Computed values

compound  symmetry  case  theory  remark  result
monoclinic HfO2  P21/c  Be on Hf's site, net spin 0 μB at charge 0 and 1 μB at charge -1, in a metastable form at charge 0  HSE06  it has rearranged away from the named sites; the same atoms are lower as another defect; one charge is never the lowest (negative U); such values missed their lab check  ħω_eff, charge state q = 0, along the 0/-1 configuration coordinate 48 meV; ħω_eff, charge state q = -1, along the 0/-1 configuration coordinate 32 meV
a-SiC:H (42 at.% H, Si₄₀C₄₄H₆₀)  -  reaction Si-Si + HF → Si-F + H-Si of one molecule with one Si-Si bond, at one 2.49 Å bond picked for a low product, with the attacked Si bonded to 1 H, 2 C and 1 Si, and the leaving Si to 3 C and 1 Si at angles of 98°, 107° and 135° to the bond, in the product  r2SCAN+rVV10  the glass is a bond-switching model  partial charge of the attacked silicon from Bader analysis 2.89 e; leaving Si Bader charge 2.69 e; Bader effective charge of the F atom originating from the molecule -0.88 e; Bader charge q(H) of the transferred atom -0.68 e
β-trisilicon tetranitride  -  interstitial Be diffusion, path: the lowest for long-range travel along one line, charge +2  PBEsol  a rival form or path lies close; not checked against measurements  ΔP_min, lowest principal value of the transition-state elastic dipole tensor less the orientational average of the ground-state one (P > 0 for expansion) -8.8 eV; intermediate principal value of the saddle-point elastic dipole tensor relative to the orientation-averaged ground state (positive = expansive) -7.8 eV; highest principal value of the activation elastic dipole tensor (saddle point minus orientation-averaged ground state, positive for expansion) -0.1 eV
tetragonal Ga₈CoY₂  P4/mmm, tetragonal  r2SCAN-optimized geometry  PBEsol  -  ρλ along the a axis at constant λ 11.2 ×10⁻¹⁶ Ω m²; c-axis ρ₀λ figure of merit in the constant-mean-free-path approximation 31.2 ×10⁻¹⁶ Ω m²; ρλ product (constant mean free path, from the direction-averaged conductivity) 14.3 ×10⁻¹⁶ Ω m²
gas-phase reaction Ta((CH3)3CN)(N(CH3)2)3 → Ta((CH3)3CN)(CH3NCH2)(N(CH3)2) + HN(CH3)2  -  -  CCSD(T)//PBE0-D3(BJ)  the same calculation in ωB97M-V missed its lab check on main-group barriers; the saddle lies below the separated products  transition-state enthalpy relative to reactants at 298 K, one step 159.4 kJ mol⁻¹
reaction SiI3CH3* → SiI2CH3* + I* on Si-terminated ZrSi2(021) (axes c < a < b)  -  -  harmonic transition-state theory on rev-vdW-DF2  this method missed its lab check on barriers  200 °C forward rate constant, log10(k/s⁻¹) 11.7; 300 °C forward rate constant, log10(k/s⁻¹) 11.9; 400 °C forward rate constant, log10(k/s⁻¹) 12.0; lg(k_rev/s⁻¹) at 300 °C, site-normalised, unit coverages -3.7; log10 of the reaction probability per gas-surface collision at 300 °C 0.0
the reaction Ru(C6H6)(chd)* → Ru(chd)* + C6H6* on Ru(0001) precovered with 7.5 NH per nm²  -  1.59 nm² cell, chd: 1,3-cyclohexadiene  harmonic transition-state theory on optB88-vdW//rev-vdW-DF2  the same calculation in rev-vdW-DF2 missed its lab check on clean surfaces' barriers; the path may rise further; only an estimate, as no saddle converged; may be too fast, as any rise to the separated fragments isn't counted  200 °C forward rate constant, log10(k/s⁻¹) -2.0; 300 °C forward rate constant, log10(k/s⁻¹) 0.5; 400 °C forward rate constant, log10(k/s⁻¹) 2.3; log10 of the reactive sticking coefficient at 300 °C, neglecting site blocking by the layer -8.5
cubic AlPt  P2₁3, cubic  freestanding [110]-oriented nanowire, 0.46 nm in diameter,, 8 atoms per unit cell, composition Al₄Pt₄  PBEsol on rescaled r2SCAN geometries  this method missed its lab check on elements' work functions; partly reconstructed from the ideal cut; counted from a Fermi level inside its gap  electron work function 4.55 eV
free-standing wz-AlN(10-10) (bulk space group P6_3mc, thickness of 6 cation layers)  -  2×1 in-plane cell, uptake of 3 H₂O per face per 31 Å²  LDA on r2SCAN+rVV10 geometries  not checked against measurements; some molecules are loosely bound and turn easily; sensitive to the arrangement of H  unsigned vacuum potential jump ΔV_vac between opposite faces 0.00 eV
ligand-exchange pathway from Ta(CH₃)₃Cl₂ + Al(CH₃)₃ to Ta(CH₃)₄Cl + Al(CH₃)₂Cl in the gas phase  -  -  r2SCAN-D4//ωB97X-D3(BJ)  not checked against measurements  molar reaction enthalpy ΔrH at T = 298 K 26.1 kJ mol⁻¹
amorphous SiO₂ with 4.1×10¹⁴ OH/cm²  -  HfCl4 adsorbed on a full inhibitor layer of acetic acid (bound by AcOH + OH* → C2H3O2* + H2O; 3.4 per nm²), less one molecule per cell,, 1.45 nm² slab cell, gas phase at 10 Pa  transition-state theory on rev-vdW-DF2//r2SCAN+rVV10  not checked against measurements; one patch of a glass that a learned potential made; the slab has a lower form; with estimated vibrations  base-10 logarithm of the equilibrium fractional coverage of the intact adsorbate at 250 °C, without reactions -3.9
SiH₄ on an initially clean (010) face of NiSi, orthorhombic Pnma cell, shortest axis b  -  coverage 0.89 × 10¹⁴ cm⁻², molecular state  r2SCAN+rVV10  the thin slab distorts; the surface is metastable, as it has a lower form; at best metastable, as a reacted form is lower in r2SCAN+rVV10  E_def,surf 0.39 eV; adsorbate deformation energy 1.25 eV; interaction energy of the deformed adsorbate and surface -2.59 eV; nonlocal dispersion contribution to the adsorption energy -0.23 eV; ΔE_ZPE on adsorption 0.04 eV; highest-frequency harmonic mode of the adsorbate 2211 1/cm
O vacancy near the interface of amorphous Al₂O₃ on bixbyite In₂O₃(001)  -  2.4 Å into the bixbyite In2O3 from interface 1, total charge 0, reaction: the O vacancy + H2 → 2 H on its cations  RPBE + transition-state theory with a kT/h prefactor  one path at one site in one model; not checked against measurements  log10 of the ZPE-corrected forward rate constant in s⁻¹ at 125 °C 8.9; log10 of the ZPE-corrected forward rate constant in s⁻¹ at 400 °C 10.8
gaseous MoCpCl(CO)  -  name: carbonylchloro(cyclopentadienyl)molybdenum  ωB97M-V//ωB97X-D3(BJ)  the singlet is spin-contaminated, so the true gap is probably about twice this  ΔE_elec(singlet − triplet) 0.19 eV
SiH2(NMe2)2 adsorbed on Si(100)-(2×1), with one Cl on each dimer atom  -  coverage 0.85 × 10¹⁴ cm⁻², molecular state  ωB97M-V//r2SCAN+rVV10  not checked against measurements  binding energy to the surface (negative if bound) -0.48 eV
bare (100) face of TiN  -  reaction Mo(NMe2)4 → C8H23MoN4* + H* (by C-H scission, on the surface's metal atoms; Mo(NMe2)4 = tetrakis(dimethylamido)molybdenum) at a full inhibitor layer of butanethiol (bound by BuSH → C4H9S* + ½ H2; 5.6 per nm²), in-plane cell area 1.78 nm²  rev-vdW-DF2//r2SCAN+rVV10  not checked against measurements; from a constrained structure, not a true saddle; its electronic state is in doubt; the reference layer relaxed to a lower form  TS energy relative to separated reactants 6.01 eV; activation barrier from the adsorbed state 6.57 eV; increase in TS energy caused by the inhibitor, relative to the uninhibited surface, each at its best site 8.45 eV